First-principles data

formula  space group  theory  result
GeNb₂O₆  Cc, no. 9  r2SCAN meta-GGA  field gradient Vzz (Ge) -15.5 ×10²¹ V/m²; field gradient's asymmetry (Ge) 0.18; quadrupole coupling size (Ge) 73.5 MHz; highest NQR line (Ge) 12.2 MHz
Pd5ZnAl2  I4/mmm  r2SCAN meta-GGA  field gradient Vzz (Al) -0.62 ×10²¹ V/m²; field gradient's asymmetry (Al) 0.00; quadrupole coupling size (Al) 2.18 MHz; highest NQR line (Al) 0.655 MHz
CdInAsS  R3m, no. 160  r2SCAN+rVV10  field gradient Vzz (Cd) -4.65 ×10²¹ V/m²; field gradient's asymmetry (Cd) 0.00; field gradient Vzz (In) 8.39 ×10²¹ V/m²; field gradient's asymmetry (In) 0.00; quadrupole coupling size (In) 157 MHz; highest NQR line (In) 26.1 MHz
Ca₂Pt₂InSn₃  Cm, no. 8  r2SCAN meta-GGA  field gradient Vzz (In) 9.41 ×10²¹ V/m²; field gradient's asymmetry (In) 0.12; quadrupole coupling size (In) 176 MHz; highest NQR line (In) 29.2 MHz
Rb₅LaMo₄O₁₆  P2/m, no. 10  r2SCAN meta-GGA  field gradient Vzz (La) -21.0 ×10²¹ V/m²; field gradient's asymmetry (La) 0.15; quadrupole coupling size (La) 104 MHz; highest NQR line (La) 22.3 MHz
Li3RhH4  Cmcm  r2SCAN meta-GGA  field gradient Vzz (Rh) 16.7 ×10²¹ V/m²; field gradient's asymmetry (Rh) 0.05
Sn₂Nb₂O₇  C2/m, no. 12  r2SCAN meta-GGA  field gradient Vzz (Sn) -20.4 ×10²¹ V/m²; field gradient's asymmetry (Sn) 0.18; field gradient Vzz (Nb) -5.65 ×10²¹ V/m²; field gradient's asymmetry (Nb) 0.78; quadrupole coupling size (Nb) 43.7 MHz; highest NQR line (Nb) 6.91 MHz
BaRhIn2  Cmcm  r2SCAN meta-GGA  field gradient Vzz (In) 10.2 ×10²¹ V/m²; field gradient's asymmetry (In) 0.05; quadrupole coupling size (In) 190 MHz; highest NQR line (In) 31.7 MHz
La₄Ge₂Te  I4̄2d, no. 122  r2SCAN meta-GGA  field gradient Vzz (La) -6.71 ×10²¹ V/m²; field gradient's asymmetry (La) 0.42; quadrupole coupling size (La) 33.4 MHz; highest NQR line (La) 7.04 MHz; field gradient Vzz (Ge) -5.10 ×10²¹ V/m²; field gradient's asymmetry (Ge) 0.60
AcIBr₂  Cmcm, no. 63  r2SCAN+rVV10  field gradient Vzz (Br) -9.15 ×10²¹ V/m²; field gradient's asymmetry (Br) 0.39; quadrupole coupling size (Br) 68.3 MHz; highest NQR line (Br) 35.0 MHz
La₃Ni₇Ag₂  R3̄m, no. 166  r2SCAN meta-GGA  field gradient Vzz (Ag) -12.8 ×10²¹ V/m²; field gradient's asymmetry (Ag) 0.00
Pd₂Pt₁₂B₅  C2/m, no. 12  r2SCAN meta-GGA  field gradient Vzz (Pd) -3.00 ×10²¹ V/m²; field gradient's asymmetry (Pd) 0.87; quadrupole coupling size (Pd) 47.9 MHz; highest NQR line (Pd) 12.9 MHz
Sc₄MgAgGa₂  R3̄m, no. 166  r2SCAN meta-GGA  field gradient Vzz (Mg) -0.38 ×10²¹ V/m²; field gradient's asymmetry (Mg) 0.00; quadrupole coupling size (Mg) 1.81 MHz; highest NQR line (Mg) 0.544 MHz; field gradient Vzz (Ag) 2.63 ×10²¹ V/m²; field gradient's asymmetry (Ag) 0.00
NaTlWF₆  P3̄1c, no. 163  r2SCAN+U  field gradient Vzz (Na) 0.38 ×10²¹ V/m²; field gradient's asymmetry (Na) 0.00; quadrupole coupling size (Na) 0.964 MHz; highest NQR line (Na) 0.482 MHz; field gradient Vzz (Tl) -4.40 ×10²¹ V/m²; field gradient's asymmetry (Tl) 0.00
rubidium ozonide  P2₁/c, no. 14  r2SCAN meta-GGA  field gradient Vzz (Rb) -2.29 ×10²¹ V/m²; field gradient's asymmetry (Rb) 0.36; quadrupole coupling size (Rb) 7.39 MHz; highest NQR line (Rb) 3.77 MHz
Li₃TeS₃Br  R3m, no. 160  r2SCAN meta-GGA  field gradient Vzz (Li) 0.046 ×10²¹ V/m²; field gradient's asymmetry (Li) 0.57; quadrupole coupling size (Li) 0.045 MHz; highest NQR line (Li) 0.024 MHz; field gradient Vzz (Te) -38.0 ×10²¹ V/m²; field gradient's asymmetry (Te) 0.00